tetrataenite (FeNi) (-1.2% uniaxial strain along [001]) was studied in r2SCAN meta-GGA, where its electronic DOS in a window of about ±0.2 eV centered on the Fermi energy equals 0.583 states/eV per atom, its mean carrier speed at the Fermi energy equals 5.132 10⁵ m/s, its degree of spin polarisation around EF equals -51.25 % and its maximum atom-resolved spin moment equals 2.847 Bohr magnetons. Experiment gives unstrained Fe0.5Ni0.5 (alloy, Fm-3m) an ordered moment of 2.6 μB (for Fe, neutron diffraction and magnetometry).

Within rSCAN, ZnSe2 [Fm-3m] is found to have an electronic DOS in a window of about ±0.2 eV centered on the Fermi energy of 0.560 states/eV per atom and a mean carrier speed at the Fermi energy of 9.282 10⁵ m/s.

Within r2SCAN meta-GGA, NbWAgCu [Pmm2] is found to have an electronic DOS in a window of about ±0.2 eV centered on the Fermi energy of 0.634 states/eV per atom and a mean carrier speed at the Fermi energy of 4.485 10⁵ m/s.

Within DFT (PBEsol), HfMnC [P-62m] (-0.8% biaxial strain in the (0001) plane) is found to have an electronic DOS in a window of about ±0.2 eV centered on the Fermi energy of 0.558 states/eV per atom, a strain energy of 2.721 meV/atom and a mean in-plane normal stress in the tension-positive convention of -4.781 GPa.

VPt7 [Fm-3m] was studied in PBEsol+SOC, where its electronic DOS in a window of about ±0.2 eV centered on the Fermi energy equals 1.365 states/eV per atom, its maximum atom-resolved spin moment equals 1.241 Bohr magnetons and its largest absolute orbital contribution to an atom's magnetic moment equals 0.062 Bohr magnetons.

Within rMS-RPBEl, CoNiGe2Si2 [R3m] (at 2.5 GPa) is found to have an electronic DOS in a window of about ±0.2 eV centered on the Fermi energy of 0.192 states/eV per atom.

Within DFT (PBEsol), HfTiAs [P-62m] is found to have an electronic DOS in a window of about ±0.2 eV centered on the Fermi energy of 0.958 states/eV per atom.

YbPt3B2 [P6/mmm] was studied in PBEsol+SOC, where its electronic DOS in a window of about ±0.2 eV centered on the Fermi energy equals 0.272 states/eV per atom.

Within r²SCAN+SOC, SrCu2CdSb2 [P-3m1] is found to have an electronic DOS in a window of about ±0.2 eV centered on the Fermi energy of 0.127 states/eV per atom.

RhCuZn4 [C2/m] was studied in r2SCAN meta-GGA, where its electronic DOS in a window of about ±0.2 eV centered on the Fermi energy equals 0.321 states/eV per atom, its Hill shear modulus equals 41.10 GPa, its modulus of elasticity (Hill average) equals 112.2 GPa, its Poisson's ratio (Voigt–Reuss–Hill average) equals 0.365, its vL (polycrystal) equals 4.642 km s⁻¹ and its vt (polycrystal) equals 2.141 km s⁻¹.

HfZrSi2As2 [P4mm] was studied in r2SCAN meta-GGA, where its electronic DOS in a window of about ±0.2 eV centered on the Fermi energy equals 0.316 states/eV per atom.

Within DFT (PBEsol), Ti2Co2Cu2InAl [P-4m2] is found to have an electronic DOS in a window of about ±0.2 eV centered on the Fermi energy of 0.901 states/eV per atom.

Within OFR2, CoPt2Ni5 [I4/mmm] (-0.75% uniaxial strain along [001]) is found to have an electronic DOS in a window of about ±0.2 eV centered on the Fermi energy of 1.118 states/eV per atom, a degree of spin polarisation around EF of -64.49 % and a maximum atom-resolved spin moment of 1.953 Bohr magnetons.

Within HSE06 hybrid DFT, PdTe5 [C2/m] is found to have an electronic DOS in a window of about ±0.2 eV centered on the Fermi energy of 0.086 states/eV per atom.

Within DFT (PBEsol), Hf2Rh2Zn [Immm] is found to have an electronic DOS in a window of about ±0.2 eV centered on the Fermi energy of 0.736 states/eV per atom.

Within r2SCAN meta-GGA, Ti2MoN3 [Immm] (at 3 GPa) is found to have an electronic DOS in a window of about ±0.2 eV centered on the Fermi energy of 0.411 states/eV per atom.

Within WC, Cs2AuRhCl6 [Fm-3m] is found to have an electronic DOS in a window of about ±0.2 eV centered on the Fermi energy of 0.890 states/eV per atom.

Cs2NaSmCl6 [Fm-3m] (at 6 GPa) was studied in DFT (PBEsol), where its electronic DOS in a window of about ±0.2 eV centered on the Fermi energy equals 1.068 states/eV per atom, its degree of spin polarisation around EF equals 100 % and its maximum atom-resolved spin moment equals 5.021 Bohr magnetons.

Within vdW-DF-cx, Hf3S2Te4 [P3m1] is found to have an electronic DOS in a window of about ±0.2 eV centered on the Fermi energy of 0.192 states/eV per atom.

Within DFT-LDA, Ti3Co2Al3 [P-62m] is found to have an electronic DOS in a window of about ±0.2 eV centered on the Fermi energy of 0.531 states/eV per atom.

Sr2RhNiSi2 [P-4m2] was studied in DFT (PBEsol), where its electronic DOS in a window of about ±0.2 eV centered on the Fermi energy equals 0.621 states/eV per atom.

Cu4In3Sn3 [P3m1] was studied in OFR2, where its electronic DOS in a window of about ±0.2 eV centered on the Fermi energy equals 0.304 states/eV per atom.

CV2 [P-3m1] was studied in AM05, where its electronic DOS in a window of about ±0.2 eV centered on the Fermi energy equals 0.562 states/eV per atom and its mean carrier speed at the Fermi energy equals 2.132 10⁵ m/s.

Ti7Te [Fm-3m] (at 12 GPa) was studied in BEEF-vdW, where its electronic DOS in a window of about ±0.2 eV centered on the Fermi energy equals 1.257 states/eV per atom.